At the DFT-r2SCAN level, a neutral O vacancy in CaZnGa₂O₅ in Cmcm, no. 63 (O-rich growth conditions) shows a formation energy of 5.29 eV.
At the DFT-r2SCAN level, a neutral O vacancy in perovskite NdGaO₃ (O-rich growth conditions) shows a formation energy of 5.77 eV.
At the DFT-r2SCAN level, a neutral Al vacancy in ZnAl2Se4 in I-4 (Al-rich) shows a formation energy of 4.40 eV.
According to DFT-r2SCAN, a neutral O vacancy in K2NiF4-type Sr₂FeO₄ (O-rich growth conditions) has a formation energy of 2.33 eV.
According to DFT-r2SCAN, a neutral N vacancy in LaBN₂ in R3̄c, no. 167 (N-rich growth conditions) has a formation energy of 4.48 eV.
At the DFT-r2SCAN level, a neutral O vacancy in Ag3Mo2O8 in P-1 (O-rich) shows a formation energy of 1.06 eV.
At the r2SCAN+U level, a neutral O vacancy in rutile CrO₂ (O-rich growth conditions) shows a formation energy of 2.52 eV.
At the DFT-r2SCAN level, a neutral O vacancy in SrLaCuO₄ in I4mm, no. 107 (O-rich growth conditions) shows a formation energy of 1.59 eV.
At the r2SCAN+U level, a neutral O vacancy in NiMn₃O₈ in P4₃32, no. 212 (O-rich growth conditions) shows a formation energy of 2.23 eV.
At the DFT-r2SCAN level, a neutral N vacancy in LiSr4B3N6 in Im-3m (N-rich) shows a formation energy of 3.74 eV.
According to r2SCAN+U, a neutral O vacancy in RbCoO₂ in I4̄2d, no. 122 (O-rich growth conditions) has a formation energy of 2.46 eV.
According to DFT-r2SCAN, a neutral O vacancy in Nd2GaAlO6 in P21/c (O-rich) has a formation energy of 6.06 eV.
According to r2SCAN+rVV10, a neutral S vacancy in Tl₂ZrS₃ in P2₁/m, no. 11 (S-rich growth conditions) has a formation energy of 2.90 eV.
At the DFT-r2SCAN level, a neutral N vacancy in Li₇Sr₂CuN₄ in Imm2, no. 44 (N-rich growth conditions) shows a formation energy of 2.40 eV.
At the DFT-r2SCAN level, a neutral Al vacancy in LiAlO2 in P63mc (Al-rich) shows a formation energy of 12.20 eV.
At the DFT-r2SCAN level, a neutral Ag vacancy in delafossite AgScO₂ (Ag-rich growth conditions) shows a formation energy of 1.77 eV.
According to DFT-r2SCAN, a neutral O vacancy in ZrAs2O7 in P21/c (O-rich) has a formation energy of 2.37 eV.
According to DFT-r2SCAN, a neutral O vacancy in K4FeCrO8 in P21/m (O-rich) has a formation energy of 1.59 eV.
According to DFT-r2SCAN, a neutral N vacancy in LaNi2Th2N5 in Immm (N-rich) has a formation energy of 0.34 eV.
At the r2SCAN+U level, a neutral O vacancy in KBaFe₂O₆ in R3̄m, no. 166 (O-rich growth conditions) shows a formation energy of 0.23 eV.
According to DFT-r2SCAN, a neutral N vacancy in Ta4N5 in I4/m (N-rich) has a formation energy of 2.66 eV.
At the DFT-r2SCAN level, a neutral Se vacancy in NaCuSe in P4/nmm, no. 129 (Se-rich growth conditions) shows a formation energy of 3.00 eV.
According to DFT-r2SCAN, a neutral Al vacancy in LiBe₂AlSe₄ in Pc, no. 7 (Al-rich growth conditions) has a formation energy of 5.50 eV.
According to DFT-r2SCAN, a neutral Ag vacancy in Na₃AgO₂ in Ibam, no. 72 (Ag-rich growth conditions) has a formation energy of 1.30 eV.
According to DFT-r2SCAN, a neutral O vacancy in CaZrTeO₆ in P312, no. 149 (O-rich growth conditions) has a formation energy of 3.32 eV.
At the DFT-r2SCAN level, a neutral Se vacancy in LiCu₃TiSe₄ in P4̄3m, no. 215 (Se-rich growth conditions) shows a formation energy of 4.10 eV.
According to DFT-r2SCAN, a neutral Zn vacancy in wurtzite ZnS (Zn-rich growth conditions) has a formation energy of 4.59 eV.
At the r2SCAN+U level, a neutral O vacancy in LiFeSnO₄ in Imma, no. 74 (O-rich growth conditions) shows a formation energy of 4.44 eV.
At the DFT-r2SCAN level, a neutral Si vacancy in ScSiS₃ in R3̄, no. 148 (Si-rich growth conditions) shows a formation energy of 3.44 eV.
According to DFT-r2SCAN, a neutral Ni vacancy in Heusler ScNi2Sn in Fm-3m (Ni-rich) has a formation energy of 0.10 eV.
At the DFT-r2SCAN level, a neutral O vacancy in calcium-ferrite-type CaGa2O4 in Pnma (O-rich) shows a formation energy of 5.67 eV.
At the DFT-r2SCAN level, a neutral O vacancy in KSrBi2O6 in Pmc21 (O-rich) shows a formation energy of 1.01 eV.